When the (11-24) surface of SrPd2In in P63/mmc is calculated with r2SCAN, the surface energy σ is 0.9 J m⁻².

When triclinic PbMoF6 in P-1, triclinic is calculated with r2SCAN, the modulus of rigidity (G) is 21 GPa and the E-modulus is 56 GPa.

We ran r²SCAN+rVV10 on the tetragonal In2AlSb3(116) surface in I-4m2, tetragonal and found that its ionisation energy is 4.9 eV.

When V13Rh3 in Pm-3m is calculated with r2SCAN, the net magnetic moment μ is 0.0 μB/atom.

We ran HSE06 on tetragonal Zn5TeSe4 in I-4, tetragonal and found that its net magnetic moment μ is 0.0 μB/atom.

When orthorhombic Ca3Pd4P4 in Pmmm, orthorhombic is calculated with PBEsol, the logarithmic average phonon frequency ω_log is 18.4 meV, the London penetration depth λL in the clean limit is 72 nm, the ξ0 (clean limit) is 2233 nm and the product λ⟨ω²⟩ of EPC constant and mean square phonon frequency is 200 meV².

When wolframite-type ScTaO4 is calculated with r2SCAN, the crystallographic density Dx is 6.89 g/cm3, the ΔE vs. competing phases is -71 meV/atom and the cohesive energy is 7.37 eV atom⁻¹.

We ran r²SCAN+DMFT at 600 K with a fixed double counting on tetragonal Ti2NbAl5 in I4/mmm, tetragonal and found that its share of the density of states projected onto magnetic ions at the poorer gap edge in dynamical mean-field theory (0 if there is no gap or a wide band sets it) is 0.00 %.